Calculated properties

[HSE06] vacancy (CN = 4 site) neighboring Sn and Nb in HfO2 (polar phase, Δμ(O) = −3 eV): depth of the first electron = 3.37 eV, optical depth of the first electron = 4.49 eV, correlation energy U = -0.0486 eV